Calculated properties

At the HSE06@PBE level, a 2D form of lead bromide (ε_biax = +2.4% in plane) shows a calculated band gap of 3.42 eV.
At the LAK level, Mn2PtNi5 [P4/mmm, No. 123] shows a calculated band gap of 0.00 eV.